Simulation summary

| Crystal | Symmetry | System | Method | Remark | Result | lab value |
|---|---|---|---|---|---|---|
| Ca3IrAl3Si2 | P-62m | - | PET-OMAD-S (machine-learned potential) | without LO-TO splitting | maximum zone-center phonon frequency (no LO-TO splitting) 349 cm-1 | - |
| ScHfZn2 | P4/mmm | neutral Zn on the Hf site (ZnHf), calculated in a cell of 32 atoms | HSE06 | - | density of states within about 0.4 eV of the Fermi energy 0.496 states/eV per atom | - |
| Sc2V2AsP3O16 | Cm | - | GW (G₀W₀@r²SCAN) | - | theoretical bandgap energy 3.12 eV | - |
| In2AlGa3N6 | Pm | - | r2SCAN | - | directionally averaged hole effective mass (harmonic mean) 0.886 m_0; excess enthalpy over a mechanical mixture of Pmn21 InGa2N3 and Pmn21 InAl2N3 -3.290 meV/atom | - |
| ScNiC2(100) | P4/nmm | 5.0 Å thick film | HSE06 | - | density of states within about 0.2 eV of the Fermi energy 0.254 states/eV per atom | - |
| SrCrF6(11-20) | R-3m | 3.6 Å thick film | r2SCAN | - | valence band maximum below the vacuum level 7.87 eV | - |
| Gd2O3 | Ia-3 | - | PBEsol | - | theoretical largest energy gap near the Fermi level 2.837 eV; theoretical energy separation between the highest filled and lowest empty states 2.837 eV | band gap = 5.3 eV (bixbyite) |
| Mn3FeSn2F12 | C2 | - | PBEsol | - | mean Mn–neighbor distance (6 nearest neighbors) 2.109 angstrom; mean Fe–neighbor distance (6 nearest neighbors) 2.064 angstrom | - |
| Ta5Nb3N6 | C2/m | - | r2SCAN | - | B_0 319 GPa | - |
| TiAl | R-3m | - | r2SCAN | - | density of states within about 0.2 eV of the Fermi energy 1.050 states/eV per atom; average v_F 3.233 10⁵ m/s | - |
| InAlBSb3(010) | Cm | 4.2 Å thick film | r2SCAN | - | E_surf 0.44 J/m2 | - |
| Cu7Zn2(10-10) | P-62m | 18.0 Å thick film | HSE06 | doubtful | density of states within about 0.2 eV of the Fermi energy 0.230 states/eV per atom | - |
| CaPt2Ga2 | - | (100) film, about 8 Å thick (on the ordered crystal's own axes), with Sr for the outermost Ca | PBEsol | - | average nearest-neighbor distance 2.620 angstrom; vertical distance between the top and bottom atoms 6.219 angstrom; d_NN between a substituted site and the rest of the film 3.141 angstrom | - |
| MoP2 | Cmc21 | Au substituting for Mo (AuMo), substituted fraction x = 1/12 | r2SCAN | - | density of states within about 0.4 eV of the Fermi energy 0.209 states/eV per atom | - |
| Cs2GeCl5I | I4mm | - | AM05 | doubtful: it includes the strain energy of another functional's geometry | ΔH_f -1.49 eV per atom | - |
| Ta2Nb4As3P3 | Cm | neutral P-on-As antisite (next to 2 Nb and 4 Ta), 36-atom cell | r²SCAN+SOC | - | density of states within about 0.4 eV of the Fermi energy 0.225 states/eV per atom | - |
| tetragonal BaO2 | I4/mmm | Be substituting for O, 1 in 32 | HSE06 | doubtful | theoretical largest energy gap near the Fermi level 1.965 eV | - |
| Sr2Ca4La(11-20) | P3m1 | 5.8 Å thick film | PBEsol | doubtful | density of states within about 0.2 eV of the Fermi energy 1.506 states/eV per atom | - |
| Zr2TiPdTe8 | - | neutral Te vacancy defect (VTe) (site 6 of 8) in a sheet, 36 atoms per supercell, pure elements as reference | r2SCAN | - | energy of formation 2.17 eV | - |
| WMo2Pt | Amm2 | - | HSE06 | - | density of states within about 0.4 eV of the Fermi energy 0.607 states/eV per atom | - |
| KScTl2I6 | R3 | Cl substituting for I (ClI) (site 1 of 2), substituted fraction x = 1/18 | HISS | - | theoretical largest energy gap near the Fermi level 3.750 eV; theoretical energy separation between the highest filled and lowest empty states 3.750 eV | - |
| Zr6RuIn | R-3 | - | MACE-MPA-0 (machine-learned potential) | - | B_0 97 GPa | - |
| YTi2Al4(100) | I4/mmm | 10.3 Å thick film | rMS-RPBEl | doubtful: it includes the strain energy of another functional's geometry | E_surf 1.70 J/m2 | - |
| YRuAl11 | P-1 | neutral N interstitial, 26-atom cell | LDA | - | density of states within about 0.4 eV of the Fermi energy 0.378 states/eV per atom | - |